Calculated properties

Sn2Hg2ZnS5 in I-4m2, no. 119 by MACE-MPA-0 (machine-learned potential) → lowest optical phonon frequency at Γ (imaginary shown as negative) -61.96 1/cm
PdNi2Al in P4/mmm, -0.5% uniaxial strain along [001] by PET-OMat-S (machine-learned potential) → lowest optical phonon frequency at Γ (imaginary shown as negative) 145.9 1/cm
PdPt5 in C2/m by PBEsol → lowest optical phonon frequency at Γ (imaginary shown as negative) 71.49 1/cm
orthorhombic PtSi in Pnma, no. 62, uniaxially strained by +1% along [001] by MACE-MPA-0 (machine-learned potential) → lowest optical phonon frequency at Γ (imaginary shown as negative) 21.12 1/cm